DFT results

- slab model of the orthorhombic Pca21 ZrO2 (111) surface (free-standing, 5 cation layers), polar axis ∥ c, surface O-to-F exchange (2 F per O) at a coverage of 2 exchanged O per 46 Å² on each face: r²SCAN+rVV10 (remark: not checked against measurements; it may have no barrier to the lower form; only metastable) expansion (+) or contraction (−) of the 1–2 cation layer spacing relative to bulk (numbering starts at the face the polarization points toward) 2.2 %, expansion (+) or contraction (−) of the 2–3 cation layer spacing relative to bulk (numbering starts at the face the polarization points toward) 1.2 %, expansion (+) or contraction (−) of the 3–4 cation layer spacing relative to bulk (numbering starts at the face the polarization points toward) 1.0 %, expansion (+) or contraction (−) of the 4–5 cation layer spacing relative to bulk (numbering starts at the face the polarization points toward) 1.3 %